With r²SCAN, we obtain for an Au substitutional on In in ZnInGaO4 (R3m, No. 160) a r_min(Au–O), charge state q = +2 of 2.03 angstrom, an off-center displacement of Au (charge state +2) of 0.00 angstrom, a r_min(Au–O), charge state q = +1 of 2.05 angstrom, an off-center displacement of Au (charge state +1) of 0.01 angstrom, a r_min(Au–O), charge state q = 0 of 2.06 angstrom and an off-center displacement of Au (charge state 0) of 0.02 angstrom.